Compound	Case	Functional	Remark	Result
O-deficient site (V_O) with added N close to the a-HfO₂/a-InGa₃Zn₂O₈ interface	a-HfO₂ side of interface 2, d = 0.1 Å	HISS	one site in one model; a metastable level in HSE06; the defect moves or rebonds away from this site; includes a wider rearrangement of the stack; the same calculation in HSE06 missed its lab check	(+3/+2) charge transition level above the a-InGa₃Zn₂O₈ VBM 2.45 eV
O_i near the a-Al₂O₃/a-InGa₃Zn₂O₈ interface	0.2 Å inside a-InGa₃Zn₂O₈ from interface 1, coordinated by 1 O (q = +2) or by 2 Ga and 2 Zn (q = -2)	TASK	one site in one model; the glass itself may hold the carrier; the defect moves or rebonds away from this site; its depth differs with its charge; the same calculation in HSE06 missed its lab check	(0/-2) charge transition level above the a-InGa₃Zn₂O₈ VBM 0.56 eV